| formula | symmetry | system | method | result |
|---|---|---|---|---|
| tetragonal Pt2GdSi2 | P4/nmm | (100) facet, 6.3 Å thin film | PBEsol | γ_surf 1.6 J/m² |
| orthorhombic Al2BP3 | Imm2 | (100) facet, 5.4 Å thin film | HSE06 | calculated bandgap 0.9 eV |